Computed values

outward diffusion of H at the Ru/Si-terminated CsCl-type RuSi(110) surface, 1.4 H atoms/nm², from its most stable site 2.15 to 4.3 Å deep to that up to 2.15 Å deep, no tunneling
functional: rev-vdW-DF2 + harmonic transition-state theory
remark: not checked against measurements
base-10 logarithm of the rate constant in s⁻¹ at 200 °C: 11.6
base-10 logarithm of the rate constant in s⁻¹ at 300 °C: 11.9
base-10 logarithm of the rate constant in s⁻¹ at 400 °C: 12.1